DFT (PBEsol) predicts that Mg10N [P-3m1] has a room-temperature resistivity of 9.1 uOhm cm. DFT (r2SCAN) predicts that Pt2K2Ge [C2221] has a room-temperature resistivity of 43.6 uOhm cm. DFT (PBEsol) gives HfN [P63/mmc] a room-temperature resistivity of 33.5 uOhm cm. When HfN (NaCl type, Fm-3m) is measured, the resistivity is 32 μΩ cm. DFT (r2SCAN) predicts that SnAu2Y2 [P42/mnm] has a room-temperature resistivity of 43.6 uOhm cm.